Relaxed structures from a DFT study of the reaction O-SiMe2(OMe)* + H2O → O-SiMe2(OH)* + MeOH (co-reactant's ligand exchange; following O-H* + SiMe2(OMe)2 → O-SiMe2(OMe)* + MeOH; the grafted Si is bonded to one O of the surface) on α-cristobalite SiO2(101) with 4.9 single silanols per nm²

They can include metastable forms, forms that only their symmetry keeps from distorting, and reference structures, such as a clean host or a free molecule. Many lattices were held, and may come from another functional. Learned potentials proposed many of the starting structures, and made any amorphous part.

A slab (3 C, 26 H, 66 O and 33 Si atoms), relaxed in r2SCAN+rVV10 with the first 40 atoms held:
128
Lattice="12.8567 0 0 -2.0524 12.6918 0 0 0 25" pbc="T T F"
H 7.08 2.814 6
H 3.353 5.987 6
H -0.375 9.16 6
H 8.755 12.333 6
H 1.73 0.184 6.474
H 10.859 3.357 6.474
H 7.132 6.53 6.474
H 3.405 9.703 6.474
O 5.86 1.102 7.332
O 2.133 4.275 7.332
O 11.262 7.448 7.332
O 7.535 10.621 7.332
Si 6.589 2.542 7.355
Si 2.862 5.715 7.355
Si -0.866 8.888 7.355
Si 8.264 12.061 7.355
Si 2.254 0.295 7.843
O 9.267 0.518 7.774
Si 11.383 3.467 7.843
O 5.539 3.691 7.774
Si 7.656 6.64 7.843
O 1.812 6.864 7.774
Si 3.929 9.813 7.843
O 10.941 10.037 7.774
O 0 2.816 7.898
O 9.129 5.989 7.898
O 5.402 9.162 7.898
O 1.675 12.335 7.898
Si 5.232 0.017 8.345
O 2.383 1.84 8.29
Si 1.505 3.19 8.345
O 11.512 5.013 8.29
Si 10.634 6.363 8.345
O 7.785 8.186 8.29
Si 6.907 9.536 8.345
O 4.058 11.358 8.29
O 7.806 2.577 8.414
O 4.078 5.75 8.414
O 0.351 8.923 8.414
O 9.481 12.096 8.414
Si 9.104 1.721 8.846
Si 5.381 4.892 8.845
Si 10.773 11.238 8.848
O 10.41 2.672 8.865
O 6.679 5.852 8.864
Si 1.652 8.066 8.858
O 2.954 9.023 8.866
O -0.772 12.185 8.87
O 5.223 0.621 9.849
O 1.555 3.807 9.835
O 10.688 7.018 9.817
O 6.938 10.177 9.823
O 8.885 1.155 10.34
O 5.218 4.276 10.325
O 10.504 10.669 10.336
O 1.481 7.505 10.368
O 9.268 5.307 11.194
Si 4.616 0.402 11.332
O 0.145 2.116 11.264
Si 0.923 3.537 11.292
Si 10.032 6.733 11.256
O 5.462 8.555 11.258
Si 6.284 9.948 11.276
O 1.771 11.679 11.36
O -0.117 4.735 11.615
O 8.99 7.913 11.608
O 5.306 11.18 11.614
O 3.618 1.613 11.712
Si 9.442 1.351 11.845
Si 5.732 4.531 11.838
Si 11.048 10.815 11.849
Si 1.962 7.68 11.908
O -0.339 10.161 11.928
O 10.901 0.682 11.981
O 7.201 3.907 12.093
O 5.864 6.111 12.132
O 3.441 7.08 12.145
O 9.602 2.911 12.243
Si 8.747 4.278 12.34
O 2.043 9.239 12.345
O -1.65 12.363 12.3
O 5.809 0.417 12.428
Si 12.425 1.061 12.355
O 2.073 3.574 12.425
O 11.194 6.742 12.383
Si 4.997 7.453 12.356
O 7.461 9.926 12.385
Si 1.15 10.586 12.379
Si -0.35 5.867 12.747
Si 8.76 9.039 12.748
O 8.412 0.613 12.844
Si 3.437 2.785 12.832
O 4.682 3.815 12.82
O 0.922 6.863 12.846
O 10.045 10.019 12.844
Si 5.105 12.287 12.775
O 12.563 1.735 13.826
O 8.965 4.984 13.798
O 5.242 8.02 13.859
O 1.074 11.197 13.885
H 9.874 4.948 14.134
H 6.166 8.162 14.114
O -0.708 5.149 14.169
O 8.403 8.31 14.164
O 4.963 11.548 14.194
O 3.373 2.23 14.339
H -0.346 4.264 14.305
H 8.696 7.394 14.262
H 0.26 1.223 14.447
H 1.823 11.048 14.528
H 2.694 1.589 14.623
H -0.001 12.262 14.676
O 1.61 0.302 15.175
H 3.549 8.775 15.172
H 5.178 1.012 15.499
H 1.823 8.96 15.574
O 2.897 10.708 15.668
Si 4.33 11.563 15.7
C 2.836 9.278 15.829
H 1.702 0.083 16.107
H 6.809 1.246 16.122
C 5.932 0.594 16.175
H 5.773 9.711 16.443
C 5.526 10.708 16.819
H 3.041 9.015 16.87
H 6.458 11.278 16.875
H 5.538 0.643 17.194
H 5.135 10.604 17.835

A slab (3 C, 26 H, 66 O and 33 Si atoms), relaxed in r2SCAN+rVV10 with the first 40 atoms held:
128
Lattice="12.8567 0 0 -2.0524 12.6918 0 0 0 25" pbc="T T F"
H 7.08 2.814 6
H 3.353 5.987 6
H -0.375 9.16 6
H 8.755 12.333 6
H 1.73 0.184 6.474
H 10.859 3.357 6.474
H 7.132 6.53 6.474
H 3.405 9.703 6.474
O 5.86 1.102 7.332
O 2.133 4.275 7.332
O 11.262 7.448 7.332
O 7.535 10.621 7.332
Si 6.589 2.542 7.355
Si 2.862 5.715 7.355
Si -0.866 8.888 7.355
Si 8.264 12.061 7.355
Si 2.254 0.295 7.843
O 9.267 0.518 7.774
Si 11.383 3.467 7.843
O 5.539 3.691 7.774
Si 7.656 6.64 7.843
O 1.812 6.864 7.774
Si 3.929 9.813 7.843
O 10.941 10.037 7.774
O 0 2.816 7.898
O 9.129 5.989 7.898
O 5.402 9.162 7.898
O 1.675 12.335 7.898
Si 5.232 0.017 8.345
O 2.383 1.84 8.29
Si 1.505 3.19 8.345
O 11.512 5.013 8.29
Si 10.634 6.363 8.345
O 7.785 8.186 8.29
Si 6.907 9.536 8.345
O 4.058 11.358 8.29
O 7.806 2.577 8.414
O 4.078 5.75 8.414
O 0.351 8.923 8.414
O 9.481 12.096 8.414
Si 9.104 1.72 8.848
Si 5.383 4.894 8.839
Si 10.773 11.237 8.85
O 10.409 2.673 8.865
O 6.68 5.853 8.865
Si 1.652 8.066 8.86
O 2.954 9.022 8.865
O -0.772 12.184 8.869
O 1.559 3.806 9.835
O 10.689 7.019 9.816
O 6.941 10.183 9.819
O 5.218 0.617 9.855
O 8.88 1.157 10.343
O 5.223 4.276 10.321
O 10.498 10.664 10.333
O 1.486 7.501 10.37
O 9.281 5.306 11.196
O 5.449 8.574 11.25
Si 4.626 0.387 11.342
O 0.152 2.102 11.255
Si 0.912 3.526 11.284
Si 10.039 6.735 11.258
Si 6.285 9.959 11.271
O 1.776 11.672 11.374
O -0.122 4.725 11.61
O 8.992 7.909 11.613
O 5.311 11.194 11.608
O 3.632 1.608 11.735
Si 9.448 1.345 11.847
Si 5.757 4.559 11.819
Si 11.05 10.813 11.845
Si 1.961 7.677 11.912
O -0.338 10.155 11.907
O 10.904 0.677 11.97
O 7.211 3.92 12.096
O 5.88 6.136 12.107
O 3.445 7.08 12.15
O 9.606 2.906 12.242
Si 8.764 4.278 12.342
Si 4.998 7.469 12.348
O -1.652 12.358 12.292
O 5.816 0.42 12.44
Si 12.427 1.058 12.365
O 2.074 3.571 12.416
O 11.203 6.741 12.383
O 2.034 9.231 12.354
O 7.461 9.926 12.379
Si 1.139 10.582 12.398
Si -0.349 5.854 12.749
Si 8.76 9.042 12.747
Si 3.454 2.82 12.788
O 4.696 3.852 12.811
O 0.931 6.841 12.846
O 10.049 10.014 12.84
Si 5.112 12.285 12.786
O 8.416 0.614 12.852
O 12.558 1.738 13.823
O 8.975 4.978 13.803
O 5.261 8.022 13.853
O 1.046 11.196 13.892
H 9.882 4.941 14.145
H 6.188 8.167 14.096
O -0.708 5.123 14.162
O 8.385 8.318 14.161
O 4.972 11.533 14.196
O 3.354 2.265 14.327
H -0.398 4.213 14.27
H 8.711 7.418 14.285
H 0.292 1.231 14.454
H 1.758 10.977 14.548
H -0.261 12.344 14.811
H 3.994 2.66 14.926
H 2.189 1.086 15.095
O 1.476 0.448 15.275
H 3.552 8.556 15.26
H 5.012 0.724 15.537
H 1.803 8.803 15.497
O 2.914 10.522 15.595
Si 4.312 11.413 15.687
C 2.799 9.109 15.824
C 5.808 0.402 16.217
H 6.622 1.131 16.164
H 5.798 9.586 16.386
C 5.525 10.566 16.789
H 2.901 8.899 16.892
H 6.443 11.155 16.868
H 5.404 0.4 17.232
H 5.129 10.421 17.797

A slab (3 C, 26 H, 66 O and 33 Si atoms), relaxed in r2SCAN+rVV10 with the first 40 atoms held:
128
Lattice="12.8567 0 0 -2.0524 12.6918 0 0 0 25" pbc="T T F"
H 7.08 2.814 6
H 3.353 5.987 6
H -0.375 9.16 6
H 8.755 12.333 6
H 1.73 0.184 6.474
H 10.859 3.357 6.474
H 7.132 6.53 6.474
H 3.405 9.703 6.474
O 5.86 1.102 7.332
O 2.133 4.275 7.332
O 11.262 7.448 7.332
O 7.535 10.621 7.332
Si 6.589 2.542 7.355
Si 2.862 5.715 7.355
Si -0.866 8.888 7.355
Si 8.264 12.061 7.355
Si 2.254 0.295 7.843
O 9.267 0.518 7.774
Si 11.383 3.467 7.843
O 5.539 3.691 7.774
Si 7.656 6.64 7.843
O 1.812 6.864 7.774
Si 3.929 9.813 7.843
O 10.941 10.037 7.774
O 0 2.816 7.898
O 9.129 5.989 7.898
O 5.402 9.162 7.898
O 1.675 12.335 7.898
Si 5.232 0.017 8.345
O 2.383 1.84 8.29
Si 1.505 3.19 8.345
O 11.512 5.013 8.29
Si 10.634 6.363 8.345
O 7.785 8.186 8.29
Si 6.907 9.536 8.345
O 4.058 11.358 8.29
O 7.806 2.577 8.414
O 4.078 5.75 8.414
O 0.351 8.923 8.414
O 9.481 12.096 8.414
Si 9.108 1.723 8.848
Si 10.778 11.24 8.846
O 10.41 2.677 8.864
Si 5.376 4.889 8.86
O 6.68 5.846 8.866
Si 1.644 8.067 8.857
O 2.959 9.01 8.868
O -0.771 12.19 8.867
O 5.31 0.635 9.834
O 1.545 3.847 9.813
O 10.696 7.004 9.819
O 6.896 10.109 9.865
O 10.536 10.677 10.338
O 8.941 1.157 10.352
O 5.184 4.302 10.357
O 1.369 7.545 10.36
O 0.14 2.114 11.189
O 9.196 5.332 11.181
Si 10.017 6.727 11.245
O 1.89 11.562 11.202
Si 4.66 0.319 11.272
Si 0.895 3.547 11.25
O 5.541 8.466 11.444
Si 6.324 9.874 11.36
O 3.584 1.485 11.59
O -0.148 4.72 11.615
O 9.012 7.942 11.579
Si -1.742 10.855 11.837
O 5.344 11.099 11.753
Si 9.45 1.393 11.871
Si 5.652 4.465 11.903
O 3.372 6.998 11.925
Si 1.909 7.663 11.884
O -0.271 10.217 11.924
O 10.912 0.759 12.115
O 7.152 3.892 12.112
Si 12.467 1.105 12.35
O 9.57 2.959 12.252
Si 8.688 4.31 12.339
O 5.718 6.011 12.345
Si 1.238 10.603 12.346
O -1.622 12.409 12.263
O 5.799 0.355 12.428
O 2.074 3.547 12.356
O 11.16 6.711 12.387
O 2.04 9.197 12.401
O 7.539 9.915 12.44
Si 4.854 7.381 12.451
Si 3.351 2.623 12.72
Si 8.87 9.049 12.746
O 8.397 0.646 12.836
O 4.648 3.585 12.83
Si -0.379 5.846 12.756
O 0.89 6.84 12.844
O 10.125 10.055 12.835
Si 5.122 12.285 12.826
O 1.244 11.446 13.73
O -0.158 1.823 13.799
O 8.901 5.043 13.787
O 4.717 7.905 13.954
H 3.105 0.904 14.109
H 0.756 1.797 14.125
O 2.951 1.863 14.111
H 9.805 4.999 14.136
O -0.74 5.118 14.169
H 8.705 7.326 14.172
O 8.709 8.294 14.187
H -0.432 4.209 14.279
O 5.021 11.675 14.326
H 5.414 8.39 14.471
H 1.862 11.282 14.487
H 5.281 1.456 14.851
H 6.323 10.165 14.908
H 7.313 8.982 15.078
H 3.231 9.18 15.248
O 6.429 9.305 15.341
C 5.846 1.158 15.734
Si 4.254 12.066 15.746
H 6.758 1.764 15.756
O 2.857 11.169 15.792
C 2.844 9.758 16.091
H 1.807 9.478 16.286
H 5.252 1.419 16.614
H 3.442 9.552 16.981
H 6.277 12.216 17.106
H 5.615 10.589 17.22
C 5.346 11.645 17.172
H 4.854 11.927 18.108

A slab (3 C, 26 H, 66 O and 33 Si atoms), relaxed in r2SCAN+rVV10 with the first 40 atoms held:
128
Lattice="12.8567 0 0 -2.0524 12.6918 0 0 0 25" pbc="T T F"
H 7.08 2.814 6
H 3.353 5.987 6
H -0.375 9.16 6
H 8.755 12.333 6
H 1.73 0.184 6.474
H 10.859 3.357 6.474
H 7.132 6.53 6.474
H 3.405 9.703 6.474
O 5.86 1.102 7.332
O 2.133 4.275 7.332
O 11.262 7.448 7.332
O 7.535 10.621 7.332
Si 6.589 2.542 7.355
Si 2.862 5.715 7.355
Si -0.866 8.888 7.355
Si 8.264 12.061 7.355
Si 2.254 0.294 7.843
O 9.266 0.518 7.774
Si 11.383 3.467 7.843
O 5.539 3.691 7.774
Si 7.656 6.64 7.843
O 1.812 6.864 7.774
Si 3.929 9.813 7.843
O 10.942 10.037 7.774
O 0 2.816 7.898
O 9.129 5.989 7.898
O 5.402 9.162 7.898
O 1.675 12.335 7.898
Si 5.232 0.017 8.345
O 2.383 1.84 8.29
Si 1.505 3.19 8.345
O 11.512 5.013 8.29
Si 10.634 6.363 8.345
O 7.785 8.186 8.29
Si 6.907 9.536 8.345
O 4.058 11.358 8.29
O 7.806 2.577 8.414
O 4.078 5.75 8.414
O 0.351 8.923 8.414
O 9.48 12.096 8.414
Si 9.104 1.721 8.846
Si 5.381 4.892 8.846
Si 10.774 11.238 8.848
O 10.41 2.672 8.867
O 6.679 5.853 8.864
Si 1.652 8.066 8.858
O 2.954 9.023 8.867
O -0.772 12.186 8.871
O 5.224 0.622 9.849
O 1.555 3.808 9.835
O 10.686 7.017 9.818
O 6.94 10.178 9.823
O 8.886 1.152 10.339
O 5.219 4.278 10.327
O 10.507 10.667 10.335
O 1.479 7.506 10.368
O 9.271 5.307 11.2
Si 4.619 0.401 11.332
O 0.143 2.119 11.266
Si 0.924 3.538 11.293
Si 10.033 6.733 11.258
O 5.472 8.549 11.26
Si 6.288 9.946 11.277
O 1.777 11.676 11.36
O -0.113 4.739 11.618
O 8.992 7.914 11.613
O 5.304 11.174 11.616
O 3.618 1.61 11.713
Si 9.445 1.346 11.844
Si 5.735 4.529 11.84
Si 11.054 10.815 11.847
Si 1.966 7.68 11.906
O -0.333 10.159 11.93
O 10.904 0.677 11.98
O 7.204 3.903 12.092
O 5.867 6.108 12.14
O 3.444 7.075 12.137
O 9.604 2.906 12.239
Si 8.75 4.273 12.341
O 2.051 9.237 12.345
O -1.643 12.364 12.294
O 5.813 0.417 12.426
Si 12.428 1.059 12.354
O 2.075 3.573 12.425
O 11.197 6.745 12.384
Si 4.998 7.45 12.357
O 7.466 9.93 12.386
Si 1.156 10.583 12.381
Si -0.346 5.872 12.749
O 8.416 0.607 12.844
Si 3.439 2.782 12.832
O 4.686 3.809 12.821
O 0.927 6.867 12.847
Si 8.764 9.044 12.75
O 10.051 10.022 12.843
Si 5.106 12.284 12.776
O 12.565 1.725 13.829
O 8.967 4.971 13.804
O 5.23 8.02 13.861
O 1.082 11.193 13.887
H 9.876 4.937 14.137
H 6.151 8.171 14.122
O -0.704 5.158 14.173
O 8.408 8.321 14.169
O 4.959 11.547 14.194
O 3.372 2.228 14.339
H -0.327 4.281 14.32
H 8.708 7.409 14.275
H 0.265 1.209 14.446
H 1.83 11.05 14.532
H 2.694 1.587 14.624
H 0.002 12.257 14.674
O 1.61 0.293 15.175
H 3.517 8.786 15.173
H 5.195 1.032 15.488
H 1.81 8.982 15.651
O 2.897 10.724 15.686
Si 4.333 11.577 15.704
C 2.836 9.294 15.858
H 1.689 0.064 16.105
H 6.829 1.259 16.107
C 5.946 0.614 16.166
H 5.757 9.719 16.468
C 5.532 10.728 16.825
H 3.086 9.035 16.89
H 6.474 11.284 16.851
H 5.554 0.675 17.186
H 5.157 10.654 17.849

A slab (2 C, 22 H, 65 O and 33 Si atoms), relaxed in r2SCAN+rVV10 with the first 40 atoms held:
122
Lattice="12.8567 0 0 -2.0524 12.6918 0 0 0 25" pbc="T T F"
H 7.08 2.814 6
H 3.353 5.987 6
H -0.375 9.16 6
H 8.755 12.333 6
H 1.73 0.184 6.474
H 10.859 3.357 6.474
H 7.132 6.53 6.474
H 3.405 9.703 6.474
O 5.86 1.102 7.332
O 2.133 4.275 7.332
O 11.262 7.448 7.332
O 7.535 10.621 7.332
Si 6.589 2.542 7.355
Si 2.862 5.715 7.355
Si -0.866 8.888 7.355
Si 8.264 12.061 7.355
Si 2.254 0.295 7.843
O 9.267 0.518 7.774
Si 11.383 3.467 7.843
O 5.539 3.691 7.774
Si 7.656 6.64 7.843
O 1.812 6.864 7.774
Si 3.929 9.813 7.843
O 10.941 10.037 7.774
O 0 2.816 7.898
O 9.129 5.989 7.898
O 5.402 9.162 7.898
O 1.675 12.335 7.898
Si 5.232 0.017 8.345
O 2.383 1.84 8.29
Si 1.505 3.19 8.345
O 11.512 5.013 8.29
Si 10.634 6.363 8.345
O 7.785 8.186 8.29
Si 6.907 9.536 8.345
O 4.058 11.358 8.29
O 7.806 2.577 8.414
O 4.078 5.75 8.414
O 0.351 8.923 8.414
O 9.481 12.096 8.414
Si 9.109 1.723 8.846
O 10.409 2.68 8.863
Si 5.378 4.891 8.854
O 6.679 5.85 8.865
Si 1.649 8.065 8.852
O 2.955 9.017 8.868
Si 10.777 11.238 8.853
O -0.772 12.189 8.867
O 5.269 0.624 9.84
O 1.543 3.837 9.821
O 10.67 7.019 9.816
O 6.896 10.16 9.836
O 8.942 1.149 10.343
O 1.432 7.488 10.346
O 10.545 10.673 10.348
O 5.192 4.31 10.352
O 0.132 2.129 11.219
O 9.166 5.372 11.192
Si 9.982 6.769 11.247
Si 4.611 0.383 11.292
Si 0.882 3.565 11.261
O 5.451 8.547 11.329
Si 6.257 9.957 11.304
O 1.753 11.67 11.285
O 3.593 1.604 11.593
O -0.164 4.749 11.598
O 8.976 7.982 11.587
O 5.276 11.187 11.659
Si 9.434 1.407 11.864
Si 5.67 4.518 11.887
Si 1.906 7.67 11.883
Si 11.062 10.849 11.874
O -0.327 10.208 12.025
O 10.894 0.774 12.127
O 7.148 3.919 12.133
O 3.378 7.043 12.093
O 9.569 2.98 12.206
Si 8.692 4.327 12.344
O 5.775 6.089 12.257
O 2.038 9.225 12.299
O -1.656 12.409 12.281
O 5.756 0.416 12.435
Si 12.448 1.113 12.37
O 2.043 3.596 12.389
O 11.135 6.746 12.382
Si 4.908 7.444 12.386
O 7.442 9.965 12.403
Si 1.197 10.608 12.384
Si 3.359 2.721 12.743
Si -0.407 5.874 12.739
O 8.36 0.687 12.818
O 4.626 3.725 12.839
O 0.864 6.872 12.831
Si 8.75 9.084 12.754
O 10.03 10.069 12.849
Si 5.08 12.329 12.799
O -0.177 1.824 13.822
O 8.927 5.022 13.803
O 5.019 8.043 13.905
O 1.357 11.267 13.856
H 9.836 4.979 14.137
H 0.729 1.782 14.162
O 3.013 1.978 14.153
O -0.766 5.145 14.152
H 5.918 8.168 14.239
O 8.401 8.338 14.16
H 3.334 1.072 14.253
H -0.428 4.25 14.283
H 8.719 7.434 14.271
O 5.004 11.682 14.255
H 1.938 10.75 14.461
H 3.646 9.166 14.824
O 3.278 9.936 15.289
Si 4.408 11.091 15.658
H 4.686 0.073 15.986
H 6.406 9.669 16.01
C 5.829 10.384 16.605
C 3.493 12.414 16.564
H 6.19 0.583 16.758
H 6.521 11.18 16.897
H 5.494 9.878 17.515
H 3.118 12.049 17.524

A slab (2 C, 22 H, 65 O and 33 Si atoms), relaxed in r2SCAN+rVV10 with the first 40 atoms held:
122
Lattice="12.8567 0 0 -2.0524 12.6918 0 0 0 25" pbc="T T F"
H 7.08 2.814 6
H 3.353 5.987 6
H -0.375 9.16 6
H 8.755 12.333 6
H 1.73 0.184 6.474
H 10.859 3.357 6.474
H 7.132 6.53 6.474
H 3.405 9.703 6.474
O 5.86 1.102 7.332
O 2.133 4.275 7.332
O 11.262 7.448 7.332
O 7.535 10.621 7.332
Si 6.589 2.542 7.355
Si 2.862 5.715 7.355
Si -0.866 8.888 7.355
Si 8.264 12.061 7.355
Si 2.254 0.295 7.843
O 9.267 0.518 7.774
Si 11.383 3.467 7.843
O 5.539 3.691 7.774
Si 7.656 6.64 7.843
O 1.812 6.864 7.774
Si 3.929 9.813 7.843
O 10.941 10.037 7.774
O 0 2.816 7.898
O 9.129 5.989 7.898
O 5.402 9.162 7.898
O 1.675 12.335 7.898
Si 5.232 0.017 8.345
O 2.383 1.84 8.29
Si 1.505 3.19 8.345
O 11.512 5.013 8.29
Si 10.634 6.363 8.345
O 7.785 8.186 8.29
Si 6.907 9.536 8.345
O 4.058 11.358 8.29
O 7.806 2.577 8.414
O 4.078 5.75 8.414
O 0.351 8.923 8.414
O 9.481 12.096 8.414
Si 9.109 1.723 8.848
Si 1.643 8.063 8.849
Si 10.781 11.239 8.85
O 10.409 2.679 8.863
Si 5.378 4.892 8.858
O 6.68 5.849 8.864
O 2.955 9.012 8.87
O -0.772 12.193 8.866
O 5.284 0.633 9.839
O 1.547 3.838 9.818
O 10.666 7.023 9.816
O 6.904 10.124 9.85
O 8.947 1.152 10.349
O 1.359 7.487 10.328
O 10.582 10.67 10.35
O 5.198 4.316 10.359
O 0.122 2.132 11.205
O 9.204 5.359 11.208
O 1.83 11.612 11.24
Si 4.638 0.352 11.288
Si 0.89 3.557 11.257
Si 10.014 6.759 11.26
Si 6.301 9.924 11.334
O 5.522 8.517 11.445
O 3.593 1.539 11.624
O -0.152 4.737 11.607
O 9.004 7.963 11.636
O 5.315 11.16 11.662
Si 1.933 7.619 11.835
Si 9.444 1.399 11.87
Si 5.675 4.51 11.899
O 3.397 6.957 11.867
Si -1.737 10.869 11.865
O -0.272 10.229 12.044
O 10.903 0.758 12.134
O 7.162 3.914 12.121
O 9.575 2.966 12.234
O 5.764 6.062 12.323
O 2.087 9.172 12.267
Si 1.274 10.562 12.348
O -1.618 12.429 12.265
O 5.772 0.368 12.446
Si 12.458 1.116 12.363
O 2.057 3.565 12.377
Si 8.701 4.321 12.354
O 11.182 6.752 12.378
Si 4.852 7.402 12.428
O 7.518 9.994 12.406
Si 3.367 2.689 12.745
Si -0.371 5.868 12.747
O 8.375 0.664 12.826
O 4.648 3.669 12.831
O 0.919 6.838 12.831
Si 8.824 9.109 12.76
O 10.097 10.093 12.849
Si 5.104 12.295 12.799
O -0.167 1.82 13.817
O 8.923 5.022 13.812
O 1.445 11.239 13.825
O 4.654 7.911 13.93
H 0.743 1.786 14.149
H 9.833 5 14.145
O 2.993 1.985 14.169
O -0.748 5.151 14.161
O 8.566 8.435 14.227
H 3.374 1.114 14.334
H -0.403 4.262 14.307
H 8.624 7.472 14.289
H 2.248 11.003 14.301
O 4.978 11.626 14.261
H 5.259 8.499 14.434
H 8.106 11.875 14.522
H 7.127 9.215 15.053
O 6.241 9.52 15.326
Si 5.962 11.139 15.503
C 7.578 12.041 15.467
H 9.494 0.428 15.576
H 8.223 11.697 16.28
H 4.079 10.75 17.027
C 4.979 11.373 17.047
H 4.668 12.414 17.168
H 5.556 11.085 17.929

A slab (2 C, 22 H, 65 O and 33 Si atoms), relaxed in r2SCAN+rVV10 with the first 40 atoms held:
122
Lattice="12.8567 0 0 -2.0524 12.6918 0 0 0 25" pbc="T T F"
H 7.08 2.814 6
H 3.353 5.987 6
H -0.375 9.16 6
H 8.755 12.333 6
H 1.73 0.184 6.474
H 10.859 3.357 6.474
H 7.132 6.53 6.474
H 3.405 9.703 6.474
O 5.86 1.102 7.332
O 2.133 4.275 7.332
O 11.262 7.448 7.332
O 7.535 10.621 7.332
Si 6.589 2.542 7.355
Si 2.862 5.715 7.355
Si -0.866 8.888 7.355
Si 8.264 12.061 7.355
Si 2.254 0.295 7.843
O 9.267 0.518 7.774
Si 11.383 3.467 7.843
O 5.539 3.691 7.774
Si 7.656 6.64 7.843
O 1.812 6.864 7.774
Si 3.929 9.813 7.843
O 10.941 10.037 7.774
O 0 2.816 7.898
O 9.129 5.989 7.898
O 5.402 9.162 7.898
O 1.675 12.335 7.898
Si 5.232 0.017 8.345
O 2.383 1.84 8.29
Si 1.505 3.19 8.345
O 11.512 5.013 8.29
Si 10.634 6.363 8.345
O 7.785 8.186 8.29
Si 6.907 9.536 8.345
O 4.058 11.358 8.29
O 7.806 2.577 8.414
O 4.078 5.75 8.414
O 0.351 8.923 8.414
O 9.481 12.096 8.414
Si 10.776 11.239 8.845
Si 9.111 1.721 8.851
O 10.41 2.679 8.864
Si 5.379 4.891 8.855
O 6.68 5.85 8.863
Si 1.649 8.062 8.851
O 2.95 9.024 8.869
O -0.769 12.185 8.87
O 5.202 0.619 9.839
O 1.563 3.854 9.811
O 10.691 7.023 9.812
O 6.895 10.176 9.833
O 1.451 7.465 10.34
O 10.522 10.665 10.333
O 8.966 1.151 10.356
O 5.213 4.302 10.352
O 0.258 2.1 11.226
O 9.242 5.34 11.19
Si 0.943 3.567 11.266
Si 10.031 6.751 11.251
O 5.507 8.55 11.343
Si 6.307 9.956 11.323
Si 4.671 0.458 11.35
O 1.878 11.718 11.54
O -0.146 4.712 11.609
O 9.012 7.947 11.604
O 3.637 1.646 11.695
O 5.322 11.167 11.738
Si 11.102 10.817 11.832
Si 9.523 1.386 11.863
Si 5.732 4.531 11.873
Si 1.97 7.623 11.865
O -0.279 10.155 11.885
O 3.447 7.011 12.046
O 10.999 0.774 12.075
O 7.205 3.903 12.1
O 9.627 2.956 12.229
O 5.865 6.102 12.214
O 5.94 0.589 12.332
Si 8.746 4.303 12.338
O 2.077 9.184 12.279
O -1.574 12.362 12.266
Si 12.552 1.083 12.361
O 2.102 3.66 12.386
O 11.197 6.744 12.374
Si 4.968 7.436 12.394
O 7.527 9.968 12.386
Si 1.207 10.532 12.388
Si -0.359 5.855 12.739
Si 3.41 2.804 12.817
O 0.931 6.83 12.825
Si 8.812 9.065 12.76
O 10.117 10.028 12.844
Si 5.148 12.376 12.802
O 8.519 0.617 12.858
O 4.702 3.778 12.865
O -0.078 1.764 13.824
O 8.957 5.007 13.797
O 5.033 7.994 13.913
O 1.153 11.026 13.956
H 9.861 4.964 14.145
H 0.835 1.763 14.154
O -0.728 5.158 14.165
O 8.492 8.345 14.181
O 3.035 2.178 14.259
H -0.341 4.293 14.344
H 8.706 7.407 14.253
H 5.894 8.245 14.264
O 4.842 11.832 14.285
H 0.719 10.421 14.566
H 3.668 1.559 14.691
H 2.077 12.197 14.844
H 6.864 2.205 14.978
O 4.636 0.234 15.256
Si 4.174 12.603 15.589
C 7.021 1.559 15.849
H 8.099 1.463 16.003
H 6.596 2.067 16.719
H 3.84 10.479 16.775
C 4.333 11.429 17.006
H 5.384 11.208 17.214
H 3.883 11.833 17.916
